Simulation summary

Q: What does PBEsol+D3 give for ordered InTe0.5Se0.5 (space group P-6m2) (remark: doubtful: it includes the strain energy of another functional's geometry)?
A: The formation energy is -0.37 eV/atom.

Q: What does PBEsol give for NOV16 (space group Cmmm)?
A: The formation energy is -0.45 eV/atom.